DFT results

[PBE] Hf3SnSe4Te4, isolated sheet: avg. NN distance r_NN = 2.753 Å, thickness excluding van der Waals radii = 3.396 Å, unit-cell edge length a = 7.871 Å, ⟨d⟩ from the Sn site to its 6 NNs = 2.893 Å